Calculated properties

| formula | symmetry | theory | remark | energy of mixing ΔE_mix (reference states: Bi₂Sb₂SeTe₅ and Bi₂Sb₂STe₅, both in space group Cm) [meV per atom] |
|---|---|---|---|---|
| ordered BiSbSe₀.₂₅S₀.₂₅Te₂.₅ | P1, No. 1 | DFT-PBE | doubtful: it includes the strain energy of another functional's geometry | -0.359 |